{"formula": "AgPdSn", "sg": "R-3m", "xc": "PBEsol", "formation enthalpy [eV atom⁻¹]": -0.2}
{"formula": "MoPd3", "sg": "No. 166", "case": "[1-100]–[11-20] shear strain: +4.5%", "xc": "r2SCAN+rVV10", "computed VBM–CBM gap [eV]": 0.0}
{"formula": "NaRbS2Zn", "sg": "No. 15", "case": "in the CsNaZnS2 lattice", "xc": "r²SCAN", "mean nearest-neighbour distance [Å]": 2.643, "average Rb-site bond length (6 nearest neighbors) [Å]": 3.532}
{"formula": "Al3InO4", "sg": "Amm2", "xc": "PBEsol+D3(BJ)-ATM", "mean high-frequency relative permittivity": 4.596, "zero-frequency electronic refractive index (directional average)": 2.144}
{"formula": "Rh3SbZn2", "sg": "No. 164", "case": "under uniaxial strain of +1% in the [11-20] direction", "xc": "HSE06", "average DOS within approximately ±0.2 eV of the Fermi level [states/eV per atom]": 0.328, "elastic strain energy [meV per atom]": 0.935, "axial stress under uniaxial loading (tensile positive) [GPa]": 2.080}
{"formula": "HfTiRuPtSb2", "sg": "Cc", "case": "+0.8% uniaxial strain along [010]", "xc": "HSE06", "computed VBM–CBM gap [eV]": 1.5}
{"formula": "Al6P5As", "sg": "C222", "case": "+0.8% uniaxial strain along [010]", "xc": "BEEF-vdW", "elastic strain energy [meV per atom]": 0.364, "axial stress under uniaxial loading (tensile positive) [GPa]": 0.699}
{"formula": "S2SnTe2Zr", "sg": "No. 156", "case": "under uniaxial strain of +1.5% in the [11-20] direction", "xc": "rVV10", "mean atomic volume [Å³ per atom]": 28}
{"formula": "Br6PbRbTl", "sg": "No. 149", "xc": "PBEsol", "mean atomic volume [Å³ per atom]": 39}
{"formula": "Co2Ir3Ti3", "sg": "No. 189", "xc": "HSE06", "wavenumber of the lowest-lying optical phonon at the Brillouin zone centre (negative if imaginary) [cm^-1]": 84.04}
{"formula": "BiGa2S4Sb", "sg": "No. 3", "xc": "HSE06", "computed VBM–CBM gap [eV]": 0.0}
{"formula": "In2S4Te", "sg": "No. 12", "xc": "HSE06+D3", "ρ [g cm⁻³]": 4.206, "mean nearest-neighbour distance [Å]": 2.469, "unit-cell parameter a [Å]": 12.57, "cell parameter along the b axis [Å]": 3.885, "c lattice constant [Å]": 9.547, "cell angle beta (conventional cell) [degrees]": 124.7}
{"formula": "AlCNSi", "sg": "No. 156", "case": "under biaxial strain of -1.5% in the (11-20) plane", "xc": "PET-OMAD-S+D3(BJ) (machine-learned potential)", "mean atomic volume [Å³ per atom]": 10}
{"formula": "Hg2MgO4Zn", "sg": "No. 2", "xc": "r²SCAN", "computed VBM–CBM gap [eV]": 1.6}
{"formula": "Co3CuTa2", "sg": "No. 166", "case": "[0001]–[1-100] shear strain: +4.5%", "xc": "HSE06", "computed VBM–CBM gap [eV]": 0.0}
{"formula": "AsCsMg2NaSb", "sg": "No. 44", "xc": "PBEsol", "remark": "doubtful", "static dielectric constant ε0": 15}
{"formula": "monoclinic BaBiO3", "sg": "No. 12", "case": "(001) plane strained biaxially by +2%, remaining dimensions unchanged", "xc": "r2SCAN+SOC", "computed min. direct gap [eV]": 1.195}
{"formula": "L12 CrPd3", "sg": "No. 221", "xc": "MACE-MPA-0 (machine-learned potential)", "remark": "not the ground state", "wavenumber of the lowest-lying optical phonon at the Brillouin zone centre (negative if imaginary) [cm^-1]": 124.2}
{"formula": "Cr3SnGe2", "sg": "P6/mmm", "xc": "TM", "formation enthalpy [eV atom⁻¹]": 0.0}
{"formula": "SrMgScPt2", "sg": "I-4m2", "xc": "r²SCAN", "ρ [g cm⁻³]": 8.125, "mean nearest-neighbour distance [Å]": 2.835, "unit-cell parameter a [Å]": 4.339, "c lattice constant [Å]": 11.88, "average Sc-site bond length (4 nearest neighbors) [Å]": 2.705}
{"formula": "AuIn2Ti", "sg": "No. 123", "case": "under uniaxial strain of -2.4% in the [001] direction", "xc": "MS2", "mean atomic volume [Å³ per atom]": 19}
{"formula": "Ca2MgO6Te", "sg": "No. 12", "xc": "MACE-MPA-0+D3(BJ) (machine-learned potential)", "G_VRH [GPa]": 70.87, "Young's modulus (Voigt–Reuss–Hill average) [GPa]": 181.7, "νH": 0.282, "polycrystalline longitudinal elastic wave velocity vl [km s⁻¹]": 7.123, "speed of sound (shear waves, polycrystal) [km s⁻¹]": 3.926, "Debye temperature from elastic wave velocities [K]": 571.4}
{"formula": "Sn2PAs", "sg": "R3m", "xc": "TM", "mean atomic volume [Å³ per atom]": 31}
{"formula": "Ag2CuTaTe4", "sg": "No. 111", "case": "under an applied pressure of 6 GPa", "xc": "PBEsol", "wavenumber of the lowest-lying optical phonon at the Brillouin zone centre (negative if imaginary) [cm^-1]": 31.76}